Computed values

According to r2SCAN+rVV10, TiSn3O5 [P21/c] has a formation energy of -2.04 eV per atom.
At the r2SCAN+U level, Ni2CoMoO6 [P2/c] shows a formation energy of -1.45 eV per atom.
According to r2SCAN, Ag2OF [Cmme] has a formation energy of -0.58 eV per atom.
According to r2SCAN+rVV10, Na11BiSn4O16 [P2] has a formation energy of -1.84 eV per atom.
At the r2SCAN level, LaGaO3 [P21/m] shows a formation energy of -2.66 eV per atom.
At the r2SCAN level, MgNb [R-3m] shows a formation energy of 0.31 eV per atom.
According to r2SCAN, zinc-blende CuBr has a formation energy of -0.34 eV per atom. As measured, it has a formation enthalpy of -0.542 eV/atom (298 K).
At the r2SCAN+rVV10 level, Sn2O [P-1] shows a formation energy of -0.84 eV per atom.
According to r2SCAN, Zr3Ag2B4 [R-3m] has a formation energy of -0.68 eV per atom.
At the r2SCAN+U level, CdMn2UO6 [Ibca] shows a formation energy of -2.44 eV per atom.
At the r2SCAN+rVV10 level, ScWAs3 [Cm] shows a formation energy of -0.61 eV per atom.
According to r2SCAN+U, V2SiO6 [C2/m] has a formation energy of -2.59 eV per atom.
At the r2SCAN level, NiAl3SiN5 [P-421m] shows a formation energy of -1.22 eV per atom.
According to PBEsol, Co3B2 [Pnnm] has a formation energy of -0.32 eV per atom.
At the PBEsol level, FeCo2Os [Cmcm] shows a formation energy of 0.04 eV per atom.
According to r2SCAN, ThCo2Tl [Pmma] has a formation energy of -0.09 eV per atom.
According to r2SCAN+U, Cr2Si5O12 [P1] has a formation energy of -2.79 eV per atom.
At the r2SCAN+U level, SnV3O9 [Cc] shows a formation energy of -2.22 eV per atom.
According to r2SCAN, Fe13Sn3 [Pm-3m] has a formation energy of 0.07 eV per atom.
According to r2SCAN+rVV10, Ge2SiP4 [I-42m] has a formation energy of -0.04 eV per atom.
At the r2SCAN level, V4ZnSi3 [R3] shows a formation energy of -0.25 eV per atom.
At the r2SCAN level, MgNb2O4 [Pnnm] shows a formation energy of -2.75 eV per atom.
At the r2SCAN+U level, Cu3VO3 [P-31m] shows a formation energy of -1.19 eV per atom.
At the r2SCAN+rVV10 level, Ti2PN [P63/mmc] shows a formation energy of -1.62 eV per atom.